Simulation summary

Cu_6 cluster on the clean TiN(100) surface, unreacted with the surface
functional: GGA-PBEsol
remark: the same calculation in r2SCAN+rVV10 missed its lab check; the flat form isn't level
energy of the heaped or upright form less the flat-lying form: -0.55 eV

a 6-atom Sn cluster on α-cristobalite SiO2(101) with 4.9 single silanols per nm², unreacted with the surface
functional: GGA-PBEsol
remark: the same calculation in r2SCAN+rVV10 missed its lab check; the flat form isn't level
energy of the heaped or upright form less the flat-lying form: -1.50 eV

Ru4 cluster adsorbed on monolayer WS2, unreacted with the surface
functional: r2SCAN+rVV10
remark: this method missed its lab check
energy of the heaped or upright form less the flat-lying form: -0.99 eV

Ir_6 on monolayer h-BN, unreacted with the surface
functional: rev-vdW-DF2
remark: the same calculation in r2SCAN+rVV10 missed its lab check; the flat form isn't level
energy of the heaped or upright form less the flat-lying form: -1.91 eV

Cu_3/TiO2(110) (rutile, clean surface), unreacted with the surface
functional: r2SCAN+rVV10
remark: this method missed its lab check; depends on the slab's thickness
energy of the heaped or upright form less the flat-lying form: -0.03 eV

a 6-atom Bi cluster on Mo(110), unreacted with the surface
functional: r2SCAN+rVV10
remark: this method missed its lab check
energy of the heaped or upright form less the flat-lying form: 4.90 eV

Ag6 cluster adsorbed on monolayer WSe2, unreacted with the surface
functional: r2SCAN+rVV10
remark: this method missed its lab check; the flat form isn't level
energy of the heaped or upright form less the flat-lying form: -0.23 eV

a 5-atom Co cluster on graphene, unreacted with the surface
functional: GGA-PBEsol
remark: the same calculation in r2SCAN+rVV10 missed its lab check
energy of the heaped or upright form less the flat-lying form: -0.85 eV

Ru_4/1T-PtSe2 (monolayer), unreacted with the surface
functional: r2SCAN+rVV10
remark: this method missed its lab check; rests on an intact structure that is metastable against reacting with the surface
energy of the heaped or upright form less the flat-lying form: -0.57 eV

adsorbed Re cluster of size n = 6 on W(110), unreacted with the surface
functional: RPBE
remark: the same calculation in r2SCAN+rVV10 missed its lab check
energy of the heaped or upright form less the flat-lying form: 1.04 eV

Au6 cluster adsorbed on monolayer MoS2, unreacted with the surface
functional: rev-vdW-DF2
remark: the same calculation in r2SCAN+rVV10 missed its lab check; the flat form isn't level
energy of the heaped or upright form less the flat-lying form: -0.14 eV

a 3-atom Au cluster on Ru(0001), with a full layer of H in fcc hollows, unreacted with the surface
functional: GGA-PBEsol
remark: the same calculation in r2SCAN+rVV10 missed its lab check
energy of the heaped or upright form less the flat-lying form: 0.09 eV

adsorbed Pt cluster of size n = 3 on Cu(111), unreacted with the surface
functional: r2SCAN+rVV10
remark: this method missed its lab check
energy of the heaped or upright form less the flat-lying form: 1.93 eV

adsorbed In cluster of size n = 5 on Al(111), unreacted with the surface
functional: GGA-PBEsol
remark: the same calculation in r2SCAN+rVV10 missed its lab check
energy of the heaped or upright form less the flat-lying form: 0.43 eV

2-atom Rh cluster on bare β-Mo2N(001), unreacted with the surface
functional: GGA-PBEsol
remark: the same calculation in r2SCAN+rVV10 missed its lab check; rests on an intact structure that is metastable against reacting with the surface
energy of the heaped or upright form less the flat-lying form: 2.38 eV

4-atom Al cluster on bare β-Si3N4(0001), unreacted with the surface
functional: r2SCAN+rVV10
remark: this method missed its lab check; the surface is metastable, as it has a lower form
energy of the heaped or upright form less the flat-lying form: 0.56 eV

Sb_5 cluster on the clean GaN(10-10) surface, unreacted with the surface
functional: GGA-PBEsol
remark: the same calculation in r2SCAN+rVV10 missed its lab check; a larger cell may hold a lower, longer shape
energy of the heaped or upright form less the flat-lying form: 1.03 eV

a 6-atom Au cluster on bare MgO(100), unreacted with the surface
functional: GGA-PBEsol
remark: the same calculation in r2SCAN+rVV10 missed its lab check; a larger cell may hold a lower, longer shape; the flat form isn't level
energy of the heaped or upright form less the flat-lying form: -0.44 eV

Cu_2/1T-HfS2 (monolayer), unreacted with the surface
functional: r2SCAN+rVV10
remark: this method missed its lab check
energy of the heaped or upright form less the flat-lying form: 1.01 eV

Mo_3 cluster on the clean RuAl(110) surface, unreacted with the surface
functional: GGA-PBEsol
remark: the same calculation in r2SCAN+rVV10 missed its lab check
energy of the heaped or upright form less the flat-lying form: 2.30 eV

Al_6 cluster on α-Al2O3(0001) hydroxylated with 15.3 bridging OH per nm², unreacted with the surface
functional: HSE06+D3(BJ)//r2SCAN+rVV10
remark: the same calculation in r2SCAN+rVV10 missed its lab check; rests on an intact structure that is metastable against reacting with the surface; the flat form isn't level
energy of the heaped or upright form less the flat-lying form: -1.61 eV

a 5-atom Cu cluster on Si(100)-(2×1), with one OH and one H on each dimer, and every OH on the same side of the row, unreacted with the surface
functional: r2SCAN+rVV10
remark: this method missed its lab check; an atom lies within the surface; rests on an intact structure that is metastable against reacting with the surface; the flat form isn't level
energy of the heaped or upright form less the flat-lying form: -0.40 eV

In_2 cluster on the clean AlN(10-10) surface, unreacted with the surface
functional: HSE06+D3(BJ)//r2SCAN+rVV10
remark: the same calculation in r2SCAN+rVV10 missed its lab check
energy of the heaped or upright form less the flat-lying form: 0.93 eV

adsorbed Mo cluster of size n = 5 on Pt(111), unreacted with the surface
functional: r2SCAN+rVV10
remark: this method missed its lab check; rests on an intact structure that is metastable against reacting with the surface; the program warned about an electronic state
energy of the heaped or upright form less the flat-lying form: 0.61 eV

adsorbed Ni cluster of size n = 5 on Ag(111), unreacted with the surface
functional: r2SCAN+rVV10
remark: this method missed its lab check
energy of the heaped or upright form less the flat-lying form: -0.29 eV

Ir_6 cluster on the clean TaC(100) surface, unreacted with the surface
functional: GGA-PBEsol
remark: the same calculation in r2SCAN+rVV10 missed its lab check
energy of the heaped or upright form less the flat-lying form: -0.10 eV

Ir_6 cluster on the clean IrO2(110) surface, unreacted with the surface
functional: RPBE
remark: the same calculation in r2SCAN+rVV10 missed its lab check; may include a change of the surface itself; the thin slab distorts
energy of the heaped or upright form less the flat-lying form: 0.00 eV

In5 cluster adsorbed on the clean (-111) surface of monoclinic HfO2, unreacted with the surface
functional: rev-vdW-DF2
remark: the same calculation in r2SCAN+rVV10 missed its lab check; a larger cell may hold a lower, longer shape; the flat form isn't level
energy of the heaped or upright form less the flat-lying form: 0.33 eV

6-atom Cu cluster on bare bixbyite In2O3(111), unreacted with the surface
functional: GGA-PBEsol
remark: the same calculation in r2SCAN+rVV10 missed its lab check
energy of the heaped or upright form less the flat-lying form: -0.45 eV

a 4-atom Sb cluster on bare tetragonal W2N(001), of the β-Mo2N type, unreacted with the surface
functional: RPBE
remark: the same calculation in r2SCAN+rVV10 missed its lab check; the surface is metastable, as it has a lower form
energy of the heaped or upright form less the flat-lying form: 2.51 eV

adsorbed Sb cluster of size n = 6 on Ta(110), unreacted with the surface
functional: RPBE
remark: the same calculation in r2SCAN+rVV10 missed its lab check
energy of the heaped or upright form less the flat-lying form: 4.40 eV

Ir_3 cluster on the clean RuO2(110) surface, unreacted with the surface
functional: r2SCAN+rVV10
remark: this method missed its lab check; the slab's magnetism may be an artefact
energy of the heaped or upright form less the flat-lying form: 0.58 eV